First-principles data

GGA-PBEsol gives a neutral Si vacancy (site 4 of 6) in HfZrTi2Si8 (Amm2) (36-atom cell) a DOS near EF (about ±0.4 eV) of 0.285 states/eV per atom. GGA-PBEsol predicts that V_Nb^{0} (next to 5 C) in TiNbCN (P-6m2, no. 187) (simulation box of 36 atoms) has a DOS near EF (about ±0.4 eV) of 0.391 states/eV per atom.